## S3 Se1 Ta1 W1 (#156), +1% biaxial strain in the (0001) plane, other dimensions held
LAK results
density of states within about 0.2 eV of the Fermi energy: 0.389 states/eV per atom

## ordered Ge0.5Si0.5SSe (#5), +1% uniaxial strain along [001]
GGA-PBEsol results
average electron effective mass: 0.56 mₑ

## Ca2ZrTiO4S2 (I4mm)
DFT-LDA results
E_f: -3.07 eV atom⁻¹

## NbWS2Se2 (P3m1)
PBE+D3(BJ) results
crystal density: 7.191 g/cc
mean nearest-neighbour (NN) spacing: 2.479 Å
a: 3.286 Å
unit-cell edge length c: 12.31 Å
mean distance between the niobium site and the 6 closest atoms: 2.515 Å

## MnTiO3 (R3c), -2.25% biaxial strain in the (0001) plane
GGA-PBEsol results
calculated minimum direct band gap: 0.657 eV

## fluorite-type CoSi2 (#225), +0.8% biaxial strain in the (001) plane
GFN1-xTB (tight binding) results
remark: without LO-TO splitting
highest Γ-point phonon frequency: 334 cm^-1

## Ag6 Mg1 P4 (#187)
GGA-PBEsol results
density of states within about 0.4 eV of the Fermi energy: 0.334 states/eV per atom

## In2AlGaO6 (R3), -1.2% biaxial strain in the (0001) plane
GGA-PBE results
strain energy: 4.119 meV per atom
average in-plane stress (tensile positive): -4.688 GPa